Calculated properties

With PBEsol, we obtain for trigonal MoTiN2 (space group P-3m1) a formation energy of -1.21 eV/atom.